First-principles data

According to RPBE, an ordered alloy with Ca on 1 of 16 W sites in W (Im-3m) (neutral W15Ca cell of symmetry Pm-3m, in tension along [100], other stresses relaxed) has a true stress in tension at 1% strain of 3.21 GPa, a true stress in tension at 2.5% strain of 7.61 GPa, a true stress in tension at 5% strain of 14.0 GPa, a true stress in tension at 7.5% strain of 18.9 GPa, a true stress in tension at 10% strain of 21.9 GPa and a true stress in tension at 12.5% strain of 23.4 GPa. According to DFT-HSE06, interstitial O near the a-SiO₂/a-InGaZnO₄ interface (depth of 3.7 Å in amorphous InGaZnO₄ from interface 1, 1 O neighbor(s) in charge state +2, 2 Ga and 1 In neighbor(s) in charge state -2) (remark: one site in one model; includes a wider rearrangement of the stack; the defect moves or rebonds away from this site; its depth differs with its charge; this method missed its lab check) has an effective correlation energy U_eff at charge state 0 of 1.11 eV. At the DFT-r2SCAN level, an O atom (bonded to 2 Ga and 1 Zn; 3.83 Å from the defect) at interstitial H (charge -1; as a hydroxyl; nearest metals Zn at 2.3 Å, In at 2.6 Å, In at 2.6 Å, Zn at 2.9 Å and In at 3.0 Å) in amorphous In-Ga-Zn oxide (In:Ga:Zn = 4:1:1) (remark: not checked against measurements; a learned potential made the glass; it may ionize in a larger cell; metals trap two of the electrons, and in HSE06 such forms are almost never as stable as charge +1; without the cell's charged background, about 0.2 eV higher per unit of positive charge; with the core hole its sign may differ) shows an O 1s binding energy shift without final-state effects, relative to the O average in the defect-free film of 0.23 eV and an initial-state oxygen 1s core-electron binding energy minus that of the same atom without the defect of 0.17 eV. At the rev-vdW-DF2 level, the band of the bend of OH bonded to Si (mixed with the Si-O stretch of OH bonded to Si; motion of the slab's own bonds; one mode per cell) at the reacting site before the step O-H* + SiH2I2 → O-SiH2I* + HI on α-cristobalite SiO2(101) with 4.9 single silanols per nm² (1.6 nm² cell) (remark: not checked against measurements) shows a surface-normal component of the infrared intensity per cell of 11 km/mol. According to ωB97M-V/SMD//B3LYP-D4 with no outer waters, aqueous [Zr(C3H2O4)2(OH)(H2O)2]⁻ (pentagonal bipyramidal, singlet, ligand bound by 4 carboxyl O; ligand, in any protonation state: malonate) has a min. Wiberg BO for Zr–O(carboxyl) of 0.46, a WBI_max for Zr–O(carboxyl) of 0.52, a Wiberg index for the zirconium–hydroxide bond of 0.93 and a Zr–O(water) Wiberg bond order of 0.32. According to optB88-vdW//rev-vdW-DF2, CH3 adsorbed on Ru/Si-terminated CsCl-type RuSi(110) precovered with 16.5 Ru per nm² (0.97 nm² of surface per periodic cell) (remark: the same calculation in rev-vdW-DF2 missed its lab check on clean surfaces; the program warned about an electronic state) has an adsorption energy (negative values indicate binding) of -2.67 eV and a coverage-induced change in adsorption energy from the clean surface (positive if weaker) of -0.87 eV. At the r2SCAN-D4/SMD//B3LYP-D4 level, aqueous Ti-O scission with F⁻ as the etching species (Ti(OH)₃-OTi(OH)₃ cluster for TiO₂) (1 supplementary explicit water, [etchant] 1 mol/L, the new group coordinating to the metal as the first step) (remark: this method missed its lab check; the metal has fewer neighbors than in many solids, so may react far more easily than its film; the metal may hold too few waters; with so few waters the barrier may be far off; ωB97M-V's barriers on metals are below measured ones; forms with a further bridge, which can be much lower, were left out) shows a free energy of activation ΔG_act (25 °C, max. rise from reactants or any prior minimum) of 41.9 kJ/mol and a log10 of the per-bond transition state theory rate in s⁻¹ at 25 °C in 1 M etchant of 5.4. At the LAK on r2SCAN geometries level, an O atom (bonded to 3 Ga; 3.09 Å from the defect) at an O vacancy (charge +2; the missing O was bonded to 2 Ga; nearest metals Ga at 2.5 Å, Ga at 2.9 Å, Ga at 3.2 Å, Ga at 3.4 Å and Ga at 3.6 Å) in amorphous Ga2O3 (remark: such values missed their lab check; a learned potential made the glass; includes a lasting rearrangement of the glass) shows a C_Q(¹⁷O) of 5.44 MHz.